Relaxed structures from a DFT study of W at the coincidence interface of Rh(111) with Ti(0001)

They can include metastable forms and reference structures, such as a clean host or a free molecule. Learned potentials proposed many of the starting structures, and made any amorphous part.

A periodic cell (Rh95Ti52W), relaxed in r2SCAN with the first 29 atoms held:
148
Lattice="10.749 0 0 -5.3745 9.3089 0 -5.3745 3.103 22.1486" pbc="T T T"
Ti -4.969 7.659 18.939
Ti -3.785 2.795 19.011
Ti -0.864 3.446 18.991
Ti 2.001 4.011 18.991
Ti 4.849 4.749 19.002
Ti -2.893 5.594 19.023
Ti 0.08 6.21 18.991
Ti 2.954 6.893 19.023
Ti -1.983 8.308 19.002
Ti 0.976 9.065 19.011
Ti -7.024 9.92 19.002
Ti -4.219 10.489 19.023
Ti -1.349 11.116 19.011
Rh 0.406 4.556 21.026
Rh -6.277 6.887 21.047
Rh -3.647 6.912 21.047
Rh -4.983 9.177 21.047
Rh -2.258 4.454 21.055
Rh -4.87 4.568 21.092
Rh 3.139 4.638 21.051
Rh -1.033 6.882 21.051
Rh 1.65 6.914 21.055
Rh -7.695 9.118 21.092
Rh -2.342 9.29 21.092
Rh -6.264 11.456 21.051
Rh -3.549 11.609 21.055
Rh 0.303 9.237 21.178
Rh -8.971 11.435 21.178
Rh -0.864 11.614 21.178
Rh 1.774 0.645 1.218
Rh 4.453 0.656 1.189
Rh 7.122 0.694 1.192
Rh 9.813 0.71 1.221
Rh 0.415 2.998 1.192
Rh 3.09 2.973 1.187
Rh 5.755 2.986 1.187
Rh 8.442 3.008 1.187
Rh -0.947 5.314 1.188
Rh 1.74 5.339 1.19
Rh 4.395 5.311 1.217
Rh 7.086 5.314 1.223
Rh -2.253 7.628 1.219
Rh 0.424 7.665 1.189
Rh 3.098 7.691 1.218
Rh 5.776 7.655 1.255
Rh -0.941 2.233 3.387
Rh 1.746 2.215 3.393
Rh 4.429 2.207 3.378
Rh 7.114 2.223 3.384
Rh -2.293 4.547 3.381
Rh 0.4 4.546 3.39
Rh 3.073 4.537 3.385
Rh 5.763 4.537 3.379
Rh -3.626 6.86 3.389
Rh -0.928 6.865 3.39
Rh 1.745 6.875 3.391
Rh 4.42 6.874 3.4
Rh -4.968 9.207 3.399
Rh -2.272 9.188 3.391
Rh 0.41 9.199 3.386
Rh 3.09 9.217 3.393
Rh 4.441 3.772 5.544
Rh -3.625 8.402 5.543
Rh 0.414 1.448 5.572
Rh 3.099 1.446 5.57
Rh 5.773 1.441 5.577
Rh 8.468 1.442 5.575
Rh -0.952 3.768 5.559
Rh 1.744 3.774 5.578
Rh 7.119 3.752 5.572
Rh -2.291 6.076 5.572
Rh 0.39 6.092 5.583
Rh 3.073 6.099 5.573
Rh 5.77 6.079 5.558
Rh -0.948 8.419 5.578
Rh 1.73 8.431 5.577
Rh 4.429 8.429 5.566
Rh -3.635 5.272 7.747
Rh 4.403 5.332 7.742
Rh -4.975 7.629 7.703
Rh 3.056 7.665 7.745
Rh -6.291 9.972 7.743
Rh -2.262 2.974 7.776
Rh 0.418 3.002 7.809
Rh 3.092 3.016 7.778
Rh 5.765 2.988 7.774
Rh -0.948 5.29 7.777
Rh 1.722 5.342 7.776
Rh -2.298 7.604 7.757
Rh 0.375 7.63 7.784
Rh -0.929 9.948 7.776
Rh -3.588 9.974 7.76
Rh 1.751 9.986 7.784
W 1.804 2.178 9.83
Rh 4.384 6.934 9.927
Rh -4.884 9.136 9.924
Rh 5.665 4.513 10.02
Rh -3.713 6.775 9.95
Rh 3.125 9.277 10.014
Rh -0.809 2.165 10.101
Rh 4.395 2.189 10.085
Rh 7.074 2.202 10.092
Rh -2.322 4.444 10.064
Rh 0.399 4.526 10.116
Rh 3.038 4.582 10.071
Rh -1.023 6.803 10.064
Rh 1.692 6.939 10.068
Rh -2.249 9.143 10.068
Rh 0.408 9.228 10.062
Ti -2.145 2.248 12.112
Ti 3.716 3.53 12.133
Ti -4.031 4.395 12.097
Ti -1.189 5.127 12.13
Ti 1.695 5.697 12.138
Ti 4.619 6.367 12.108
Ti -3.213 7.346 12.098
Ti -0.326 7.935 12.09
Ti 2.481 8.541 12.117
Ti -5.49 9.467 12.112
Ti 0.769 2.958 12.228
Ti -2.555 10.142 12.187
Ti 0.413 10.778 12.183
Ti -4.951 7.705 14.347
Ti -3.737 2.699 14.433
Ti -0.872 3.403 14.402
Ti 2.09 4.091 14.423
Ti 4.958 4.776 14.417
Ti -2.911 5.571 14.372
Ti 0.032 6.265 14.386
Ti 2.928 6.968 14.383
Ti -2.005 8.396 14.42
Ti 0.857 9.107 14.428
Ti -7.058 9.873 14.405
Ti -4.158 10.524 14.421
Ti -1.249 11.242 14.459
Ti 0.793 2.88 16.745
Ti 3.734 3.584 16.749
Ti -4.122 4.379 16.711
Ti -1.255 5.079 16.739
Ti 1.679 5.759 16.742
Ti -6.195 6.45 16.688
Ti -3.298 7.213 16.691
Ti -0.394 7.931 16.743
Ti 2.517 8.589 16.713
Ti -5.412 9.34 16.698
Ti -2.537 10.037 16.721
Ti -7.477 11.493 16.745
Ti 0.413 10.769 16.773

A slab (Rh95Ti52W, net moment 15.2 μB), relaxed in r2SCAN with the first 29 atoms held:
148
Lattice="10.749 0 0 -5.3745 9.3089 0 0 0 32.92" pbc="T T F"
Ti 9.1 0.612 13.345
Ti -0.865 3.447 13.334
Ti 2.001 4.011 13.334
Ti 4.849 4.749 13.345
Ti 0.08 6.211 13.334
Ti 5.78 7.66 13.281
Ti -1.983 8.309 13.345
Ti 1.156 1.181 13.366
Ti 4.026 1.808 13.354
Ti 6.964 2.796 13.354
Ti -2.893 5.595 13.366
Ti 2.954 6.894 13.366
Ti 0.976 9.066 13.354
Rh -0.889 2.148 15.394
Rh 1.826 2.3 15.398
Rh -2.259 4.455 15.398
Rh 0.405 4.557 15.369
Rh 3.139 4.639 15.394
Rh 5.879 4.569 15.435
Rh -3.647 6.913 15.39
Rh -1.033 6.882 15.394
Rh 1.649 6.914 15.398
Rh 4.472 6.888 15.39
Rh 3.054 9.119 15.435
Rh -4.983 9.178 15.39
Rh -2.342 9.291 15.435
Rh 7.153 2.127 15.521
Rh 4.511 2.305 15.521
Rh 0.302 9.237 15.521
Ti -0.012 0.022 6.503
Ti 2.894 0.733 6.498
Ti 5.784 1.453 6.529
Ti 8.665 2.179 6.524
Ti 0.817 2.886 6.526
Ti 3.714 3.583 6.524
Ti 6.608 4.316 6.499
Ti -1.24 5.038 6.525
Ti 1.653 5.742 6.525
Ti 4.547 6.456 6.504
Ti -3.304 7.189 6.504
Ti -0.4 7.903 6.525
Ti 2.479 8.618 6.499
Ti 9.09 0.504 8.676
Ti 1.248 1.2 8.672
Ti 4.123 1.906 8.697
Ti 7.008 2.663 8.696
Ti -0.838 3.36 8.694
Ti 2.068 4.076 8.694
Ti 4.953 4.789 8.676
Ti -2.915 5.507 8.672
Ti -0.003 6.231 8.694
Ti 2.894 6.959 8.672
Ti 5.784 7.658 8.667
Ti -2.065 8.373 8.676
Ti 0.847 9.096 8.696
Ti 10.717 0.034 11.051
Ti 2.836 0.718 11.065
Ti 5.781 1.453 11.114
Ti 8.64 2.177 11.088
Ti 0.8 2.864 11.091
Ti 3.726 3.567 11.088
Ti 6.618 4.371 11.066
Ti -1.255 5.062 11.091
Ti 1.676 5.743 11.091
Ti 4.543 6.436 11.051
Ti -3.29 7.198 11.051
Ti -0.395 7.925 11.088
Ti 2.516 8.579 11.065
Rh 8.498 1.428 17.712
Rh 0.429 1.467 17.686
Rh 3.105 1.49 17.707
Rh -0.917 3.766 17.686
Rh 1.752 3.806 17.685
Rh 4.443 3.819 17.715
Rh 7.154 3.751 17.71
Rh -2.279 6.082 17.685
Rh 0.384 6.098 17.689
Rh 3.07 6.122 17.685
Rh 5.793 6.11 17.683
Rh -3.629 8.447 17.679
Rh -0.973 8.421 17.715
Rh 1.713 8.424 17.712
Rh 4.43 8.426 17.68
Rh 5.781 1.452 17.752
Rh 1.755 0.681 19.884
Rh 4.428 0.681 19.9
Rh 7.129 0.672 19.9
Rh 9.829 0.669 19.883
Rh 0.417 3.001 19.881
Rh 3.109 3.027 19.868
Rh 5.786 3.009 19.905
Rh 8.471 2.997 19.869
Rh -0.943 5.322 19.881
Rh 1.747 5.338 19.881
Rh 4.439 5.348 19.887
Rh 7.124 5.325 19.888
Rh 5.782 7.649 19.859
Rh -2.298 7.653 19.882
Rh 0.39 7.657 19.888
Rh 3.092 7.664 19.883
Rh -0.92 2.222 22.088
Rh 1.74 2.223 22.089
Rh 4.433 2.232 22.094
Rh 7.133 2.229 22.093
Rh -2.277 4.552 22.088
Rh 0.407 4.556 22.075
Rh 3.092 4.555 22.087
Rh 5.783 4.561 22.096
Rh -3.627 6.885 22.09
Rh -0.941 6.878 22.086
Rh 1.754 6.881 22.087
Rh 4.442 6.887 22.089
Rh -4.967 9.223 22.093
Rh -2.284 9.207 22.084
Rh 0.406 9.212 22.093
Rh 3.099 9.208 22.083
Rh 3.064 1.454 24.264
Rh 5.781 1.456 24.262
Rh 8.5 1.452 24.262
Rh -0.922 3.755 24.261
Rh 1.736 3.755 24.264
Rh 4.432 3.78 24.269
Rh 7.13 3.777 24.269
Rh -2.285 6.106 24.263
Rh 0.405 6.102 24.26
Rh 3.096 6.108 24.263
Rh 5.78 6.115 24.274
Rh -0.945 8.437 24.261
Rh 1.756 8.437 24.262
Rh -3.641 8.459 24.268
Rh 4.452 8.459 24.267
W 0.409 1.452 24.352
Rh 1.744 0.682 26.443
Rh 4.45 0.675 26.41
Rh 7.119 0.677 26.411
Rh 9.824 0.684 26.444
Rh 0.41 2.995 26.441
Rh 3.094 3.003 26.429
Rh 5.783 2.999 26.412
Rh 8.475 3.003 26.429
Rh -0.938 5.339 26.41
Rh 1.755 5.341 26.41
Rh 4.434 5.335 26.414
Rh 7.131 5.332 26.414
Rh -2.272 7.65 26.412
Rh 0.409 7.659 26.406
Rh 3.09 7.653 26.415
Rh 5.783 7.662 26.434

A slab (Rh96Ti52W, net moment 11.3 μB), relaxed in r2SCAN with the first 29 atoms held:
149
Lattice="10.749 0 0 -5.3745 9.3089 0 0 0 32.92" pbc="T T F"
Ti 9.1 0.612 13.345
Ti -0.865 3.447 13.334
Ti 2.001 4.011 13.334
Ti 4.849 4.749 13.345
Ti 0.08 6.211 13.334
Ti 5.78 7.66 13.281
Ti -1.983 8.309 13.345
Ti 1.156 1.181 13.366
Ti 4.026 1.808 13.354
Ti 6.964 2.796 13.354
Ti -2.893 5.595 13.366
Ti 2.954 6.894 13.366
Ti 0.976 9.066 13.354
Rh -0.889 2.148 15.394
Rh 1.826 2.3 15.398
Rh -2.259 4.455 15.398
Rh 0.405 4.557 15.369
Rh 3.139 4.639 15.394
Rh 5.879 4.569 15.435
Rh -3.647 6.913 15.39
Rh -1.033 6.882 15.394
Rh 1.649 6.914 15.398
Rh 4.472 6.888 15.39
Rh 3.054 9.119 15.435
Rh -4.983 9.178 15.39
Rh -2.342 9.291 15.435
Rh 7.153 2.127 15.521
Rh 4.511 2.305 15.521
Rh 0.302 9.237 15.521
W 4.928 2.601 4.917
Ti 3.077 0.908 6.418
Ti 8.57 2.173 6.45
Ti 0.814 2.881 6.449
Ti 4.587 6.371 6.447
Ti -0.417 7.881 6.442
Ti -0.005 0.061 6.517
Ti 6.495 4.179 6.456
Ti -1.235 4.989 6.513
Ti 1.623 5.778 6.507
Ti -3.339 7.237 6.502
Ti 2.535 8.561 6.486
Ti 5.791 1.42 6.816
Ti 3.719 3.586 6.772
Ti 1.311 1.216 8.627
Ti -0.832 3.29 8.649
Ti -2.92 5.51 8.62
Ti 2.949 6.882 8.649
Ti -2.041 8.43 8.618
Ti 9.032 0.542 8.653
Ti 1.944 4.106 8.722
Ti -0.047 6.242 8.672
Ti 5.735 7.673 8.657
Ti 0.874 8.94 8.731
Ti 7.087 2.719 8.801
Ti 5.024 4.842 8.772
Ti 4.075 1.865 8.935
Ti 10.71 0.052 11.043
Ti -3.279 7.186 11.033
Ti 2.784 0.671 11.075
Ti 5.835 1.43 11.101
Ti 8.668 2.172 11.098
Ti 0.816 2.857 11.083
Ti 3.701 3.62 11.077
Ti 6.631 4.384 11.071
Ti -1.26 5.043 11.075
Ti 1.658 5.762 11.087
Ti 4.547 6.457 11.062
Ti -0.427 7.938 11.077
Ti 2.526 8.562 11.061
Rh 8.499 1.429 17.715
Rh 0.43 1.467 17.682
Rh 3.104 1.492 17.712
Rh 5.782 1.454 17.75
Rh -0.918 3.767 17.689
Rh 1.753 3.805 17.689
Rh 4.444 3.82 17.715
Rh 7.153 3.753 17.712
Rh -2.28 6.082 17.682
Rh 0.385 6.098 17.689
Rh 3.072 6.122 17.682
Rh 5.794 6.107 17.684
Rh -3.629 8.447 17.683
Rh -0.973 8.422 17.715
Rh 1.714 8.425 17.711
Rh 4.431 8.426 17.683
Rh 1.757 0.68 19.881
Rh 4.431 0.679 19.898
Rh 7.127 0.671 19.898
Rh 9.826 0.669 19.881
Rh 0.417 3.003 19.878
Rh 3.101 3.021 19.887
Rh 5.787 3.009 19.898
Rh 8.48 2.991 19.887
Rh -0.943 5.325 19.879
Rh 1.747 5.341 19.878
Rh 4.439 5.349 19.881
Rh 7.125 5.326 19.881
Rh -2.295 7.652 19.88
Rh 0.39 7.657 19.887
Rh 3.089 7.663 19.881
Rh 5.782 7.66 19.877
Rh -0.932 2.23 22.082
Rh 1.751 2.23 22.083
Rh 4.437 2.232 22.088
Rh 7.129 2.229 22.088
Rh -2.279 4.556 22.083
Rh 0.408 4.556 22.078
Rh 3.093 4.56 22.082
Rh 5.782 4.561 22.086
Rh -3.624 6.883 22.084
Rh -0.937 6.88 22.082
Rh 1.751 6.883 22.082
Rh 4.439 6.885 22.084
Rh -4.966 9.21 22.085
Rh -2.283 9.208 22.086
Rh 0.406 9.208 22.088
Rh 3.1 9.208 22.086
Rh 0.407 1.452 24.265
Rh 3.093 1.453 24.265
Rh 5.781 1.453 24.263
Rh 8.47 1.452 24.263
Rh -0.938 3.78 24.263
Rh 1.75 3.781 24.263
Rh 4.436 3.783 24.264
Rh 7.124 3.781 24.265
Rh -2.283 6.107 24.265
Rh 0.405 6.108 24.263
Rh 3.093 6.11 24.265
Rh 5.78 6.109 24.268
Rh -3.626 8.434 24.268
Rh -0.939 8.434 24.264
Rh 1.75 8.435 24.264
Rh 4.438 8.435 24.268
Rh 1.756 0.677 26.421
Rh 4.442 0.677 26.418
Rh 7.128 0.678 26.418
Rh 9.817 0.679 26.42
Rh 0.412 3.005 26.417
Rh 3.098 3.005 26.418
Rh 5.784 3.004 26.418
Rh 8.472 3.005 26.418
Rh -0.933 5.33 26.417
Rh 1.753 5.333 26.418
Rh 4.439 5.333 26.42
Rh 7.127 5.331 26.421
Rh -2.276 7.657 26.42
Rh 0.41 7.659 26.418
Rh 3.097 7.661 26.421
Rh 5.785 7.659 26.422

A slab (Rh96Ti52W, net moment 11.4 μB), relaxed in r2SCAN with the first 29 atoms held:
149
Lattice="10.749 0 0 -5.3745 9.3089 0 0 0 32.92" pbc="T T F"
Ti 9.1 0.612 13.345
Ti -0.865 3.447 13.334
Ti 2.001 4.011 13.334
Ti 4.849 4.749 13.345
Ti 0.08 6.211 13.334
Ti 5.78 7.66 13.281
Ti -1.983 8.309 13.345
Ti 1.156 1.181 13.366
Ti 4.026 1.808 13.354
Ti 6.964 2.796 13.354
Ti -2.893 5.595 13.366
Ti 2.954 6.894 13.366
Ti 0.976 9.066 13.354
Rh -0.889 2.148 15.394
Rh 1.826 2.3 15.398
Rh -2.259 4.455 15.398
Rh 0.405 4.557 15.369
Rh 3.139 4.639 15.394
Rh 5.879 4.569 15.435
Rh -3.647 6.913 15.39
Rh -1.033 6.882 15.394
Rh 1.649 6.914 15.398
Rh 4.472 6.888 15.39
Rh 3.054 9.119 15.435
Rh -4.983 9.178 15.39
Rh -2.342 9.291 15.435
Rh 7.153 2.127 15.521
Rh 4.511 2.305 15.521
Rh 0.302 9.237 15.521
W 1.989 1.957 4.915
Ti 0.162 0.208 6.404
Ti 8.652 2.182 6.448
Ti -3.326 7.171 6.421
Ti 5.683 1.456 6.459
Ti 3.589 3.462 6.487
Ti 6.607 4.268 6.491
Ti -1.277 5.087 6.507
Ti 1.684 5.647 6.464
Ti 4.513 6.506 6.5
Ti -0.338 7.848 6.503
Ti 2.482 8.656 6.512
Ti 2.883 0.712 6.774
Ti 0.8 2.894 6.792
Ti 9.157 0.524 8.625
Ti 4.939 4.794 8.626
Ti -2.969 5.526 8.65
Ti 5.803 7.728 8.601
Ti 7.006 2.593 8.658
Ti -0.976 3.401 8.725
Ti 0.049 6.164 8.669
Ti 2.844 6.969 8.656
Ti -2.03 8.219 8.698
Ti 0.786 9.137 8.671
Ti 4.191 1.97 8.796
Ti 2.13 4.129 8.8
Ti 1.186 1.163 8.903
Ti 2.887 0.69 11.05
Ti 6.611 4.352 11.048
Ti 4.553 6.428 11.03
Ti -3.32 7.209 11.038
Ti 5.801 1.45 11.123
Ti 8.652 2.167 11.079
Ti 0.771 2.916 11.079
Ti 3.738 3.577 11.097
Ti -1.273 5.082 11.084
Ti 1.678 5.766 11.101
Ti -0.387 7.909 11.082
Ti 2.511 8.597 11.059
Ti 5.298 9.296 11.06
Rh 8.499 1.429 17.714
Rh 0.43 1.467 17.683
Rh 3.104 1.491 17.711
Rh 5.782 1.454 17.749
Rh -0.917 3.767 17.689
Rh 1.753 3.805 17.689
Rh 4.444 3.82 17.715
Rh 7.153 3.754 17.712
Rh -2.28 6.082 17.683
Rh 0.385 6.098 17.689
Rh 3.072 6.122 17.682
Rh 5.794 6.108 17.683
Rh -3.629 8.447 17.683
Rh -0.973 8.421 17.714
Rh 1.714 8.425 17.711
Rh 4.431 8.426 17.683
Rh 1.757 0.681 19.881
Rh 4.431 0.679 19.898
Rh 7.127 0.671 19.898
Rh 9.826 0.669 19.88
Rh 0.417 3.004 19.878
Rh 3.101 3.022 19.887
Rh 5.787 3.009 19.898
Rh 8.48 2.991 19.887
Rh -0.942 5.325 19.879
Rh 1.747 5.341 19.879
Rh 4.439 5.349 19.88
Rh 7.125 5.326 19.881
Rh -2.295 7.653 19.88
Rh 0.39 7.657 19.887
Rh 3.089 7.663 19.881
Rh 5.782 7.66 19.878
Rh -0.931 2.23 22.082
Rh 1.752 2.23 22.082
Rh 4.438 2.232 22.088
Rh 7.129 2.23 22.088
Rh -2.279 4.556 22.082
Rh 0.408 4.557 22.078
Rh 3.093 4.56 22.082
Rh 5.782 4.562 22.086
Rh -3.624 6.884 22.084
Rh -0.937 6.88 22.082
Rh 1.751 6.884 22.082
Rh 4.44 6.885 22.084
Rh -4.966 9.21 22.084
Rh -2.283 9.208 22.086
Rh 0.407 9.209 22.088
Rh 3.1 9.209 22.086
Rh 0.408 1.453 24.265
Rh 3.093 1.454 24.265
Rh 5.781 1.454 24.263
Rh 8.47 1.453 24.263
Rh -0.937 3.78 24.263
Rh 1.75 3.782 24.263
Rh 4.437 3.783 24.264
Rh 7.124 3.782 24.265
Rh -2.283 6.108 24.265
Rh 0.405 6.109 24.263
Rh 3.094 6.11 24.265
Rh 5.78 6.11 24.268
Rh -3.625 8.435 24.268
Rh -0.939 8.435 24.264
Rh 1.751 8.435 24.264
Rh 4.438 8.435 24.268
Rh 1.756 0.678 26.421
Rh 4.442 0.677 26.418
Rh 7.128 0.679 26.418
Rh 9.817 0.68 26.42
Rh 0.412 3.006 26.418
Rh 3.098 3.006 26.418
Rh 5.784 3.005 26.418
Rh 8.472 3.005 26.418
Rh -0.933 5.331 26.418
Rh 1.753 5.333 26.418
Rh 4.439 5.333 26.42
Rh 7.127 5.331 26.421
Rh -2.276 7.657 26.42
Rh 0.41 7.659 26.418
Rh 3.097 7.662 26.421
Rh 5.785 7.66 26.423

A slab (Rh96Ti52W, net moment 11.4 μB), relaxed in r2SCAN with the first 29 atoms held:
149
Lattice="10.749 0 0 -5.3745 9.3089 0 0 0 32.92" pbc="T T F"
Ti 9.1 0.612 13.345
Ti -0.865 3.447 13.334
Ti 2.001 4.011 13.334
Ti 4.849 4.749 13.345
Ti 0.08 6.211 13.334
Ti 5.78 7.66 13.281
Ti -1.983 8.309 13.345
Ti 1.156 1.181 13.366
Ti 4.026 1.808 13.354
Ti 6.964 2.796 13.354
Ti -2.893 5.595 13.366
Ti 2.954 6.894 13.366
Ti 0.976 9.066 13.354
Rh -0.889 2.148 15.394
Rh 1.826 2.3 15.398
Rh -2.259 4.455 15.398
Rh 0.405 4.557 15.369
Rh 3.139 4.639 15.394
Rh 5.879 4.569 15.435
Rh -3.647 6.913 15.39
Rh -1.033 6.882 15.394
Rh 1.649 6.914 15.398
Rh 4.472 6.888 15.39
Rh 3.054 9.119 15.435
Rh -4.983 9.178 15.39
Rh -2.342 9.291 15.435
Rh 7.153 2.127 15.521
Rh 4.511 2.305 15.521
Rh 0.302 9.237 15.521
W 7.876 3.285 4.923
Ti 5.967 1.629 6.433
Ti 0.698 2.888 6.447
Ti -3.267 7.105 6.447
Ti 2.462 8.61 6.42
Ti 2.892 0.782 6.51
Ti 3.7 3.585 6.451
Ti -1.355 4.903 6.477
Ti 1.652 5.695 6.51
Ti 4.518 6.497 6.485
Ti -0.431 7.96 6.526
Ti -5.332 9.274 6.48
Ti 6.618 4.314 6.741
Ti 8.678 2.136 6.843
Ti 1.174 1.25 8.642
Ti 4.184 1.924 8.645
Ti -0.017 6.239 8.639
Ti 2.841 6.97 8.645
Ti 5.836 7.592 8.643
Ti 0.872 9.174 8.638
Ti 9.129 0.342 8.722
Ti 2.064 4.003 8.651
Ti 4.824 4.827 8.698
Ti -2.121 8.398 8.663
Ti -0.759 3.438 8.81
Ti -2.838 5.569 8.763
Ti 6.93 2.638 8.938
Ti 10.733 0.018 11.049
Ti 4.52 6.461 11.043
Ti 2.831 0.743 11.058
Ti 5.732 1.408 11.123
Ti 8.681 2.154 11.064
Ti 0.828 2.858 11.103
Ti 3.753 3.565 11.076
Ti 6.596 4.442 11.057
Ti -1.247 5.083 11.1
Ti 1.668 5.724 11.073
Ti -3.285 7.222 11.062
Ti -0.386 7.917 11.07
Ti 2.488 8.584 11.055
Rh 8.5 1.43 17.715
Rh 0.43 1.467 17.683
Rh 3.104 1.491 17.711
Rh 5.782 1.454 17.749
Rh -0.917 3.767 17.689
Rh 1.754 3.805 17.689
Rh 4.445 3.82 17.714
Rh 7.154 3.754 17.712
Rh -2.28 6.082 17.683
Rh 0.385 6.098 17.689
Rh 3.072 6.122 17.682
Rh 5.795 6.108 17.683
Rh -3.629 8.447 17.683
Rh -0.973 8.421 17.715
Rh 1.714 8.425 17.711
Rh 4.431 8.426 17.683
Rh 1.757 0.681 19.881
Rh 4.431 0.679 19.898
Rh 7.127 0.671 19.898
Rh 9.827 0.669 19.881
Rh 0.417 3.004 19.879
Rh 3.101 3.022 19.887
Rh 5.787 3.009 19.898
Rh 8.481 2.991 19.887
Rh -0.942 5.325 19.879
Rh 1.748 5.341 19.878
Rh 4.44 5.349 19.879
Rh 7.125 5.326 19.881
Rh -2.294 7.653 19.88
Rh 0.39 7.657 19.887
Rh 3.09 7.663 19.881
Rh 5.782 7.66 19.877
Rh -0.931 2.23 22.082
Rh 1.752 2.23 22.083
Rh 4.438 2.232 22.088
Rh 7.13 2.23 22.088
Rh -2.278 4.556 22.083
Rh 0.408 4.557 22.078
Rh 3.093 4.56 22.082
Rh 5.783 4.562 22.086
Rh -3.624 6.884 22.084
Rh -0.937 6.88 22.082
Rh 1.751 6.884 22.082
Rh 4.44 6.885 22.084
Rh -4.965 9.21 22.084
Rh -2.283 9.208 22.086
Rh 0.407 9.209 22.088
Rh 3.1 9.209 22.086
Rh 0.408 1.453 24.265
Rh 3.093 1.454 24.265
Rh 5.781 1.454 24.263
Rh 8.47 1.453 24.263
Rh -0.937 3.78 24.263
Rh 1.751 3.782 24.263
Rh 4.437 3.783 24.263
Rh 7.124 3.782 24.264
Rh -2.283 6.108 24.265
Rh 0.405 6.109 24.263
Rh 3.094 6.11 24.265
Rh 5.78 6.11 24.268
Rh -3.625 8.435 24.268
Rh -0.939 8.435 24.264
Rh 1.751 8.435 24.264
Rh 4.438 8.436 24.268
Rh 1.756 0.678 26.421
Rh 4.442 0.677 26.418
Rh 7.129 0.679 26.418
Rh 9.818 0.68 26.42
Rh 0.412 3.006 26.417
Rh 3.098 3.006 26.418
Rh 5.784 3.005 26.418
Rh 8.473 3.005 26.418
Rh -0.933 5.331 26.417
Rh 1.753 5.333 26.418
Rh 4.439 5.333 26.42
Rh 7.128 5.331 26.42
Rh -2.276 7.657 26.42
Rh 0.411 7.659 26.418
Rh 3.097 7.662 26.421
Rh 5.785 7.66 26.422
